Simulation summary

Within DFT (r2SCAN), a Ga atom (bonded to 5 O; 3.64 Å from the defect) (the lower in shift of 2 such) at interstitial H (charge +1; as a hydroxyl; nearest metals Ga at 2.4 Å, Ga at 2.4 Å, Ga at 2.8 Å, Zn at 2.9 Å and Ga at 3.0 Å) in amorphous In-Ga-Zn-O (In:Ga:Zn = 1:4:1) (remark: not checked against measurements; a learned potential made the glass; without the cell's charged background, about 0.2 eV higher per unit of positive charge; with the core hole its sign may differ) is found to have an initial-state Ga 1s binding-energy shift (relative to its element's mean in the defect-free film) of -0.50 eV and an initial-state Ga 1s binding-energy shift (relative to the same atom without the defect) of -0.07 eV.